DFT results

Within r²SCAN, Sc-site Ti (Ti_Sc) in lanthanum scandium oxide (LaScO3) (space group No. 187) (1-in-12 replacement) is found to have an a-axis length of 5.972 angstrom, a unit-cell parameter c of 2.997 angstrom, a mean dopant–neighbour distance over the 6 closest atoms of 2.054 angstrom and a volume change per atom of -0.684 %.
Bi-site Sb (Sb_Bi) (3-fold site) in AsBi2S2 (space group No. 12) (doped with 8.33% antimony) was studied in HSE06, where its a-axis length equals 10.95 angstrom, its b lattice parameter equals 4.051 angstrom, its unit-cell parameter c equals 12.86 angstrom, its mean dopant–neighbour distance over the 3 closest atoms equals 2.617 angstrom and its volume change per atom equals -0.177 %.
Al-site Ge (Ge_Al) (site 5 of 5) in Al5As8GaIn2 (space group No. 6) (1-in-10 replacement) was studied in r²SCAN, where its a-axis length equals 7.081 angstrom, its b lattice parameter equals 4.122 angstrom, its unit-cell parameter c equals 13.53 angstrom, its mean dopant–neighbour distance over the 4 closest atoms equals 2.506 angstrom and its volume change per atom equals 0.724 %.
Within r²SCAN, Nb2Te3 (space group No. 11) is found to have an a-axis length of 7.178 angstrom, a b lattice parameter of 3.684 angstrom, a unit-cell parameter c of 9.934 angstrom, a mass density of 7.472 g/cm³, a mean nearest-neighbor separation of 2.762 angstrom and a conventional-cell β of 105.8 degrees.
Within r²SCAN, O-site P (P_O) (3-fold site) in ordered Hf0.75Ti0.25O2 (space group No. 215) (1-in-16 replacement) is found to have an a-axis length of 5.197 angstrom, a mean dopant–neighbour distance over the 3 closest atoms of 2.472 angstrom and a volume change per atom of 9.895 %.
Within r²SCAN, Zr-site Cr (Cr_Zr) in cubic barium zirconium oxide (space group No. 221) (doped with 12.5% chromium) is found to have an a-axis length of 4.172 angstrom, a mean dopant–neighbour distance over the 6 closest atoms of 1.993 angstrom and a volume change per atom of -2.373 %.
Ir substituting for Pb in beta-PbO (space group Pbcm) (1 in 16) was studied in r2SCAN+rVV10, where its a-axis length equals 5.919 angstrom, its b lattice parameter equals 5.606 angstrom, its unit-cell parameter c equals 4.641 angstrom, its mean dopant–neighbour distance over the 4 closest atoms equals 2.036 angstrom and its volume change per atom equals 0.073 %.
CuFe2Zr2 (space group No. 15) was studied in r²SCAN, where its a-axis length equals 8.832 angstrom, its b lattice parameter equals 4.938 angstrom, its unit-cell parameter c equals 7.373 angstrom, its mass density equals 7.707 g/cm³, its mean nearest-neighbor separation equals 2.399 angstrom and its conventional-cell β equals 106.5 degrees.
Si-site Ga (Ga_Si) in LaRhSi (space group No. 198) (1-in-8 replacement) was studied in r²SCAN, where its a-axis length equals 6.411 angstrom, its mean dopant–neighbour distance over the 3 closest atoms equals 2.432 angstrom and its volume change per atom equals 0.885 %.
Co-site Al (Al_Co) in AgAu2CoIn (space group No. 156) (1-in-6 replacement) was studied in PBEsol, where its a-axis length equals 4.356 angstrom, its unit-cell parameter c equals 5.518 angstrom, its mean dopant–neighbour distance over the 11 closest atoms equals 2.801 angstrom and its volume change per atom equals 1.062 %.
MnWO4 (space group P-1) was studied in r²SCAN, where its a-axis length equals 4.708 angstrom, its b lattice parameter equals 5.572 angstrom and its unit-cell parameter c equals 5.606 angstrom.
Within PBEsol, Ba2O6SnTi (space group No. 225) is found to have an a-axis length of 8.094 angstrom.
Within HSE06, CdMg2O4Zn (space group No. 115) is found to have an a-axis length of 3.313 angstrom and a unit-cell parameter c of 9.363 angstrom.
Pb substituting for Al (site 2 of 5) in GaAl5As4Sb2 (space group P3m1) (1 in 20) was studied in r²SCAN, where its a-axis length equals 4.152 angstrom, its unit-cell parameter c equals 20.45 angstrom, its mean dopant–neighbour distance over the 4 closest atoms equals 2.752 angstrom and its volume change per atom equals 1.770 %.
O-site N (N_O) in Br2OSr2 (space group No. 72) (1-in-6 replacement) was studied in r²SCAN, where its a-axis length equals 7.187 angstrom, its b lattice parameter equals 12.08 angstrom, its unit-cell parameter c equals 6.412 angstrom, its mean dopant–neighbour distance over the 4 closest atoms equals 2.465 angstrom and its volume change per atom equals 1.159 %.
IrPt3 (space group No. 221) was studied in r²SCAN, where its a-axis length equals 3.915 angstrom, its mass density equals 21.51 g/cm³, its mean nearest-neighbor separation equals 2.769 angstrom and its min. internuclear distance equals 2.769 angstrom.
InNiTiZn (space group No. 216) was studied in r²SCAN, where its a-axis length equals 6.222 angstrom, its mass density equals 7.907 g/cm³, its mean nearest-neighbor separation equals 2.694 angstrom and its min. internuclear distance equals 2.694 angstrom.
Within HSE06, CdO3Sr2 (space group No. 71) is found to have an a-axis length of 3.529 angstrom, a b lattice parameter of 5.053 angstrom, a unit-cell parameter c of 10.51 angstrom, a mass density of 5.946 g/cm³, a mean nearest-neighbor separation of 2.440 angstrom and a min. internuclear distance of 2.412 angstrom.
Vanadium-site Ti (Ti_V) in ordered VCl1.5Br1.5 (space group No. 189) (doped with 16.7% titanium) was studied in r2SCAN+D3(BJ), where its a-axis length equals 6.326 angstrom, its unit-cell parameter c equals 6.010 angstrom, its mean dopant–neighbour distance over the 6 closest atoms equals 2.440 angstrom and its volume change per atom equals 1.107 %.
ScRuNiZn (space group F-43m) was studied in r²SCAN, where its a-axis length equals 6.089 angstrom, its mass density equals 7.948 g/cm³, its mean nearest-neighbor separation equals 2.637 angstrom and its min. internuclear distance equals 2.637 angstrom.
Within r²SCAN, Mo-site Pt (Pt_Mo) in WC-type molybdenum monocarbide (1-in-18 replacement) is found to have an a-axis length of 2.915 angstrom, a unit-cell parameter c of 2.816 angstrom, a mean dopant–neighbour distance over the 6 closest atoms of 2.264 angstrom and a volume change per atom of 0.242 %.
Within r²SCAN, Si-site Sn (Sn_Si) in chalcopyrite zinc silicon diarsenide (1-in-8 replacement) is found to have an a-axis length of 5.643 angstrom, a unit-cell parameter c of 11.03 angstrom, a mean dopant–neighbour distance over the 4 closest atoms of 2.577 angstrom and a volume change per atom of 2.124 %.
Within r²SCAN, Cd substituting for Al (3-fold site) in Hf2Al2Si2C5 (space group R3m) (1 in 8) is found to have an a-axis length of 3.284 angstrom, a unit-cell parameter c of 40.61 angstrom, a mean dopant–neighbour distance over the 3 closest atoms of 2.047 angstrom and a volume change per atom of 1.857 %.
Within r²SCAN, B-site N (N_B) (5-fold site) in B6Rh8Sr3 (space group No. 69) (1-in-12 replacement) is found to have an a-axis length of 5.567 angstrom, a b lattice parameter of 9.994 angstrom, a unit-cell parameter c of 17.02 angstrom, a mean dopant–neighbour distance over the 5 closest atoms of 2.160 angstrom and a volume change per atom of -0.287 %.
Co-site Ga (Ga_Co) (next to 8 Fe and 4 Pt) in Co3Fe6Ni3Pt4 (space group No. 65) (1-in-6 replacement) was studied in r²SCAN, where its a-axis length equals 7.488 angstrom, its b lattice parameter equals 7.283 angstrom, its unit-cell parameter c equals 7.396 angstrom, its mean dopant–neighbour distance over the 12 closest atoms equals 2.679 angstrom and its volume change per atom equals 0.510 %.
Within r²SCAN, As3GeTe4Y8 (space group No. 166) is found to have an a-axis length of 8.425 angstrom and a unit-cell parameter c of 21.20 angstrom.
Within r²SCAN, N-site O (O_N) (site 2 of 3) in MoN3Nb2 (space group No. 187) (1-in-24 replacement) is found to have an a-axis length of 2.949 angstrom, a unit-cell parameter c of 16.68 angstrom, a mean dopant–neighbour distance over the 6 closest atoms of 2.238 angstrom and a volume change per atom of 0.187 %.
Within HSE06, Sr substituting for Cd in Cu2CdSnTe4 (space group I-42m) (1 in 4) (remark: doubtful: the k-mesh, or the interpolation on it, may be too coarse) is found to have an a-axis length of 6.397 angstrom and a unit-cell parameter c of 12.26 angstrom.
Within r²SCAN, Te-site S (S_Te) (4-fold site) in Sc3Te4 (space group No. 55) (1-in-16 replacement) is found to have an a-axis length of 6.802 angstrom, a b lattice parameter of 14.23 angstrom, a unit-cell parameter c of 4.136 angstrom, a mean dopant–neighbour distance over the 4 closest atoms of 2.624 angstrom and a volume change per atom of -1.532 %.
Ga2In2N11OSc8 (space group No. 8) was studied in r²SCAN, where its a-axis length equals 11.03 angstrom, its b lattice parameter equals 6.324 angstrom and its unit-cell parameter c equals 9.450 angstrom.
Ge substituting for Ga in Mn2Ir2Co2GaSi (space group P-4m2) (1 in 4) was studied in r²SCAN, where its a-axis length equals 4.136 angstrom, its unit-cell parameter c equals 5.895 angstrom, its mean dopant–neighbour distance over the 8 closest atoms equals 2.554 angstrom and its volume change per atom equals 0.171 %.
As2In8P5Sb (space group No. 38) was studied in r²SCAN, where its a-axis length equals 8.543 angstrom, its b lattice parameter equals 8.538 angstrom and its unit-cell parameter c equals 12.07 angstrom.